DFT results

At the DFT (r2SCAN) level, SnAl<sub>3</sub>Ti<sub>12</sub> (Pmmm, orthorhombic) shows a volume of 17 Å³/atom.